Calculations on Li4Ni3SnO8 (C2/m) with r²SCAN+U shifted to the HSE06 gap yield a refractive index at 23° from [001] at a wavelength of 589 nm of 2.52, an index of refraction for b-polarized light (589 nm) of 2.73 and a refractive index n at 13° from [100] (λ = 589 nm) of 2.91. Calculations on NaYI4 (P2/m) with r²SCAN shifted to the HSE06 gap + spin-orbit coupling yield a refractive index n at 39° from [100] (λ = 589 nm) of 2.06, an index of refraction for b-polarized light (589 nm) of 2.10 and a refractive index at 39° from [001] at a wavelength of 589 nm of 2.13.